We ran PET-OMAD-S (machine-learned potential) on In4PAsSb2 [R3m] and found that its E_form is -0.10 eV/atom.